Computed values

| Crystal | Space group | Theory | Result |
|---|---|---|---|
| CsSCN | Pnma, #62 | r2SCAN+rVV10 | electrons per atom (filled shells, S 3p) 4.4; band centre from the valence band top (filled shells, S 3p) -1.66 eV |
| RbPaF$_{6}$ | Cmme, #67 | r2SCAN+rVV10 | electrons per atom (filled shells, F 2p) 5.4; band centre from the valence band top (filled shells, F 2p) -1.39 eV |